compound; space group; case; theory; remark; ΔHf [eV/atom]
Sc3Cu2Hg; P4/mmm, #123; -; DFT (r2SCAN); -; -0.36
Cs2Na3Br5; C2/m; -; DFT (PBEsol); -; -1.75
RuCo4Ni3; Pmmm, #47; -; MACE-MPA-0 (machine-learned potential); -; 0.08
Na4HF3; Pm-3m, #221; -; PET-MAD-S 1.6 (machine-learned potential); -; -2.30
YTaBi2O8; Immm, #71; -; SevenNet-0 (machine-learned potential); -; -2.10
V3Cr3Ge2; R32; -; DFT (LDA); doubtful: it includes the strain energy of another functional's geometry; -0.33
FeAlO4; I41md, #109; -; DFT (r2SCAN); -; -2.03
Sn3Pb3C4Ge2; Pmm2, #25; -; optPBE-vdW; doubtful: it includes the strain energy of another functional's geometry; 0.93
Sr2IrCoSi2; P-4m2, #115; -; MS-PBEl; -; -0.53
BaLaFe4O7; I-4, #82; -; DFT (PBEsol); -; -1.80
Ga3BP4; I-42m; Fmm2 order; DFT (r2SCAN); -; -0.40
Cs2Ba2STe2; C2/m; -; MACE-MPA-0+D3(BJ) (machine-learned potential); -; -1.41
Co3AgAl3; I4mm, #107; -; PET-OMat-S (machine-learned potential); -; -0.12
LaRhPtSi2; P4/nmm, #129; -; DFT (r2SCAN); -; -1.19
Ga4Al3N4As3; Imm2, #44; -; optB88-vdW; doubtful: it includes the strain energy of another functional's geometry; -0.57
CsCrSO6; P312, #149; -; DFT (LDA); doubtful: it includes the strain energy of another functional's geometry; -1.82
CoNiSn2; P21/m, #11; -; r2SCAN+rVV10; doubtful: it includes the strain energy of another functional's geometry; 0.13
SnGeTe3; P-31m, #162; -; rMS-RPBEl; doubtful: it includes the strain energy of another functional's geometry; -0.12
Rb2SrZn2S4; C2/m, #12; -; DFT (PBEsol); -; -1.26
MgAu2SiSe4; I-42m; -; PET-OMat-S (machine-learned potential); -; -0.38
La3Ru2Si3; C2/m, #12; -; PET-OMat-S (machine-learned potential); -; -0.57
Pb4SSeTe2; C2, #5; -; TPSS; doubtful: it includes the strain energy of another functional's geometry; -0.46
Bi2GeN; P63/mmc, #194; -; DFT (r2SCAN); -; 0.76
Zr3SSe3Te2; P3m1, #156; -; DFT (LDA); doubtful: it includes the strain energy of another functional's geometry; -1.24